First-principles data

hydroxylated monoclinic HfO2(-111), with 2.3 terminal OH, 2.3 bridging OH and 2.3 H2O per nm², N atom (bonded to 2 C and Hf, and to Hf of the surface) of intact adsorbed Hf(NEtMe)4, coverage 0.76 per nm² by HSE06 ΔSCF on r2SCAN+rVV10 geometries (remark: its lab check passed, but had no case like this; at best metastable, as a reacted form is lower; a bond of the surface opens) => binding energy E_b of the nitrogen 1s level with respect to the vacuum level of the surface without adsorbates (calibrated to one measured line) 402.82 eV
clean (0001) surface of β-Si₃N₄, surface N atom (bonded to 2 Si, and to 2 B of the adsorbate; 0.1 Å below the adsorbate-free surface's top heavy atom) beside reacted B2H6 (split into B2H5 (on N and Si) and H (on Si)), areal coverage of 0.67 per square nanometer by HSE06 ΔSCF on r2SCAN+rVV10 geometries (remark: its lab check passed, but had no case like this; the surface is metastable, as it has a lower form; other products may be lower) => binding energy E_b of the nitrogen 1s level with respect to the vacuum level of the surface without adsorbates (calibrated to one measured line) 404.87 eV, ΔBE(N 1s) vs. the substrate peak 2.21 eV
α-cristobalite SiO₂ (101) with silanol number α_OH = 4.9 nm⁻² (single silanols), N atom (in ClH3NSi; bonded to 2 H and Si; accepting an H bond from O, donating an H bond to O) of the adsorbed product of the step O-SiHCl2* + NH3 → O-SiHCl(NH2)* + HCl (earlier: SiHCl3 binds at O-H and loses Cl as HCl), areal coverage of 0.61 per square nanometer by HSE06 ΔSCF on r2SCAN+rVV10 geometries (remark: its lab check passed, but had no case like this; the product may have lower forms) => binding energy E_b of the nitrogen 1s level with respect to the vacuum level of the surface without adsorbates (calibrated to one measured line) 405.00 eV